Simulation summary

trigonal AlAsGaSb (P3m1), at a pressure of 6 GPa by GGA-PBEsol (remark: without LO-TO splitting) => highest zone-center phonon 364 cm⁻¹
monoclinic Ga2Li2S3Se (C2) by r²SCAN => static dielectric constant 7.5